- Ag5Se2F2 (C2/m): r2SCAN resistivity times mean free path along worst axis 291 ×10⁻¹⁶ Ω m²